- amorphous In-Ga-Zn-O (In:Ga:Zn = 10:1:1), O atom (bonded to 4 In; 3.70 Å from the defect) at interstitial H (charge +1; as a hydroxyl; nearest metals In at 2.8 Å, In at 2.9 Å, In at 2.9 Å, In at 3.0 Å and In at 3.0 Å): LAK on r2SCAN geometries (remark: such values missed their lab check; a learned potential made the glass; includes a lasting rearrangement of the glass) nuclear quadrupole coupling constant C_Q of ¹⁷O -1.44 MHz